{"formula": "clean Ir(111)", "case": "B atom (in B2H3; bonded to 2 H and B, and to 2 Ir of the surface; one of 2 alike) of reacted B2H6 (split into B2H3 (on Ir) and 3 × H (on Ir)), surface coverage 0.98 nm⁻²", "xc": "PBEsol ΔSCF on r2SCAN+rVV10 geometries", "remark": "its lab check passed, but had no case like this; other products may be lower", "B 1s BE (vs. E_F, one-point calibration to experiment) [eV]": 188.93}
{"formula": "dehydrated amorphous SiO2 with strained, exposed Si sites and 1.4 free OH/nm²", "case": "B atom (in BCl2; bonded to 2 Cl, and to O of the surface) of reacted BCl3 (split into BCl2 (on O) and Cl (on Si)), surface coverage 0.69 nm⁻²", "xc": "r2SCAN ΔSCF on r2SCAN+rVV10 geometries", "remark": "its lab check passed, but had no case like this; one small patch, and a learned potential made the glass; the surface is metastable, as it has a lower form; other products may be lower", "B 1s binding energy (referenced to the vacuum level of the adsorbate-free surface, calibrated to one measured line) [eV]": 199.26}
{"formula": "bare Si(100), with buckled dimers (p(2×2))", "case": "B atom (bonded to 3 C, and to Si of the surface) of intact adsorbed BMe3, coverage 0.85 per nm²", "xc": "HSE06 ΔSCF on r2SCAN+rVV10 geometries", "remark": "its lab check passed, but had no case like this; at best metastable, as a reacted form is lower", "B 1s binding energy (referenced to the vacuum level of the adsorbate-free surface, calibrated to one measured line) [eV]": 191.86}
{"formula": "Mo(110) with one threefold-site O atom per two top-layer Mo atoms (2×1 periodicity)", "case": "B atom (in BCl2; bonded to 2 Cl, and to O of the surface) of reacted BCl3 (split into BCl2 (on Mo and O) and Cl (on Mo)), surface coverage 0.89 nm⁻²", "xc": "PBEsol ΔSCF on r2SCAN+rVV10 geometries", "remark": "its lab check passed, but had no case like this; other products may be lower", "B 1s BE (vs. E_F, one-point calibration to experiment) [eV]": 191.98}
{"formula": "(2×2)-O_hcp/Ru(0001) at θ_O = 0.25", "case": "B atom (bonded to 3 H, and to 3 Ru of the surface) of intact adsorbed BH3, surface coverage 0.99 nm⁻²", "xc": "PBEsol ΔSCF on r2SCAN+rVV10 geometries", "remark": "its lab check passed, but had no case like this; at best metastable, as a reacted form is lower", "B 1s BE (vs. E_F, one-point calibration to experiment) [eV]": 188.63}